DFT results

| compound | symmetry | case | functional | remark | result |
|---|---|---|---|---|---|
| In2C3N6 | C2/m | +3% strain along the [100] axis, no transverse cell relaxation | DFT (PBEsol) | - | lowest zone-center optical phonon frequency (negative if imaginary) -28.18 cm-1 |
| SnCl3Br | Pmn2_1 | under an applied pressure of 1.5 GPa | HSE06+D3 | - | lowest zone-center optical phonon frequency (negative if imaginary) 35.63 cm-1 |
| Zn2Cd2SSe2Te | Amm2 | - | PET-OMat-S (machine-learned potential) | - | lowest zone-center optical phonon frequency (negative if imaginary) 37.29 cm-1 |
| NbRh | P4/mmm | ε_biax = +1.6% in the (100) plane | DFT-LDA | - | lowest zone-center optical phonon frequency (negative if imaginary) 152.1 cm-1 |
| Zn3PI3 | Pm | - | DFT (PBEsol) | - | lowest zone-center optical phonon frequency (negative if imaginary) 35.60 cm-1; average high-frequency dielectric constant 6.155; direction-averaged n(0) 2.481 |
| Sc4Zr2Cr2ON | I4/mmm | - | r2SCAN meta-GGA | doubtful | lowest zone-center optical phonon frequency (negative if imaginary) -80.95 cm-1 |
| CaCo2SiSn | I4mm | - | r2SCAN meta-GGA | - | lowest zone-center optical phonon frequency (negative if imaginary) 147.5 cm-1 |
| Al5N2P3 | R3m | - | BEEF-vdW | - | lowest zone-center optical phonon frequency (negative if imaginary) 78.15 cm-1 |